First-principles data

SrMnNiGe2 in I-4m2, (100) surface, 6.2 Å film
functional: DFT (PBEsol)
surface energy: 1.3 J/m²

Hg3Zn2SeTe4 in Imm2, (010) surface, 8.9 Å film
functional: DFT (PBEsol)
surface energy: 0.2 J/m²

Cu$_7$Au$_6$ in No. 166, (10$\bar{1}$1)-oriented surface, slab thickness = 12.6 Å
functional: MACE-MPA-0 (machine-learned potential)
surface energy: 1.0 J/m²

ZnCd$_4$SeTe$_4$ in No. 8, (010)-oriented surface, slab thickness = 8.9 Å
functional: Stillinger-Weber (force field)
surface energy: 0.6 J/m²

Co2PdNi2 in R-3m, (10-11) surface, 6.6 Å film
functional: DFT (r2SCAN)
surface energy: 2.2 J/m²

Zr2CrN3 in Immm, (010) surface, 9.0 Å film
functional: hybrid DFT (HSE06)
remark: doubtful: it includes the strain energy of another functional's geometry
surface energy: 1.1 J/m²

GaTi$_2$C MAX phase in No. 194, (10$\bar{1}$0)-oriented surface, slab thickness = 10.5 Å
functional: hybrid DFT (HSE06)
remark: doubtful: it includes the strain energy of another functional's geometry
surface energy: 2.9 J/m²

L12 Rh$_3$Ta in No. 221, (111)-oriented surface, slab thickness = 4.4 Å
functional: optB88-vdW
remark: doubtful: it includes the strain energy of another functional's geometry
surface energy: 2.5 J/m²

K$_2$CsAt$_3$ in No. 164, (11$\bar{2}$0)-oriented surface, slab thickness = 10.4 Å
functional: hybrid DFT (HSE06)
surface energy: 0.1 J/m²

SnCu$_2$S$_3$ in No. 43, (010)-oriented surface, slab thickness = 5.7 Å
functional: DFT (r2SCAN)
surface energy: 0.5 J/m²

InCuS$_2$ in No. 33, (010)-oriented surface, slab thickness = 11.6 Å
functional: hybrid DFT (HSE06)
surface energy: 0.4 J/m²

TaTi$_8$ in No. 139, (110)-oriented surface, slab thickness = 12.2 Å
functional: optPBE-vdW
remark: doubtful: it includes the strain energy of another functional's geometry
surface energy: 1.7 J/m²

Sn$_2$InAu in No. 160, (11$\bar{2}$0)-oriented surface, slab thickness = 4.3 Å
functional: DFT (PBEsol)
surface energy: 0.6 J/m²

H$_2$V$_2$O$_5$ in No. 12, (100)-oriented surface, slab thickness = 6.0 Å
functional: DFT (r2SCAN)
surface energy: 0.5 J/m²

Cr$_3$C in No. 62, (010)-oriented surface, slab thickness = 9.9 Å
functional: hybrid DFT (HSE06)
remark: doubtful: it includes the strain energy of another functional's geometry
surface energy: 3.7 J/m²

Sn$_3$Pt$_2$ in No. 167, (10$\bar{1}$1)-oriented surface, slab thickness = 5.6 Å
functional: hybrid DFT (HSE06)
remark: doubtful: it includes the strain energy of another functional's geometry
surface energy: 0.7 J/m²